compound	space group	system	method	surface energy [J/m²]
cubic Laves phase Cr2Nb (110) surface	-	terminated by half a plane of Cr over NbCr	DFT-r2SCAN	3.33
Ge5Te6 (10-1) surface	C2/m	terminated by Ge5Te6 over Ge5Te6	r2SCAN+rVV10	0.34
C3H9AsN6O4 (011) surface	P-1	terminated by H over H2O2	r2SCAN+rVV10	0.23
copper zinc oxide Cu2ZnO4	Fd-3m	(100)-oriented surface, terminated by half a plane of Zn over 2 O	DFT-r2SCAN	1.27
yttrium rhodium oxide YRhO3	Pnma	(001)-oriented surface, terminated by 2 O over O	DFT-r2SCAN	1.86
hexagonal HoO3H3 (10-10) surface	-	terminated by O over 2 H	DFT-r2SCAN	0.37
CaV2O4	C2221	(110) surface, ending in O over 2 V	r2SCAN+U	1.44
RbC2N7O6 (100) surface	P-1	terminated by half a plane of O over O	DFT-r2SCAN	0.10
InGaO2	R-3m	(0001) surface, ending in half a plane of In over O	DFT-r2SCAN	0.52
scandium cobalt phosphide ScCoP	Pnma	(101)-oriented surface, terminated by ScP over Sc	DFT-r2SCAN	1.60
yttrium cobalt chromium oxide Y2CoCrO6	P21/c	(010)-oriented surface, terminated by 2 O over Y	r2SCAN+U	1.75
La4PdO7	C2/m	(010) surface, ending in La4PdO7 over La4PdO7	DFT-r2SCAN	1.20
barium fluoride Ba2F5	Ibam	(110)-oriented surface, terminated by F over Ba	DFT-r2SCAN	0.43
lacunar spinel Ta4GaSe8 (110) surface	-	terminated by 2 Se over Ta	DFT-r2SCAN	0.60
zirconium aluminum carbide Zr2Al4C5	R-3m	(10-11)-oriented surface, terminated by C over Zr and Al	DFT-r2SCAN	2.82
wurtzite InSb (21-30) surface	-	terminated by InSb over InSb	r2SCAN+rVV10	0.50
lithium erbium selenide LiErSe2	R-3m	(10-14)-oriented surface, terminated by LiErSe2 over LiErSe2	DFT-r2SCAN	0.46
Sr2MgWO6	Fm-3m	(111) surface, ending in half a plane of Mg over SrO3	DFT-r2SCAN	1.44
C3H12Li2N6O7S (11-1) surface	C2/c	terminated by H3O over Li	r2SCAN+rVV10	0.30
rhombohedral AlF3 (10-10) surface	-	terminated by F over AlF	DFT-r2SCAN	1.09
BaRh2Ge4S6	Pbca	(010) surface, ending in half a plane of Ba over S	DFT-r2SCAN	0.71
silver magnesium aluminum sulfide AgMg2AlS4	I-42m	(101)-oriented surface, terminated by half a plane of Ag over S	DFT-r2SCAN	0.66
CrB-type CaSi (001) surface	-	terminated by half a plane of CaSi over CaSi	DFT-r2SCAN	0.91
CuS2	Pa-3	(210) surface, ending in half a plane of S over half a plane of Cu, half a plane of S and S	DFT-r2SCAN	0.43